DFT results

crystal & symmetry & system & theory & d_min(Cr–Se), q = +2 [Å] & d_min(Cr–S), q = +1 [Å] \\
\hline
Zn4SeS3 & P-43m, no. 215 & chromium in an interstitial position, atomically ordered alloy & HSE & 2.60 & 2.41 \\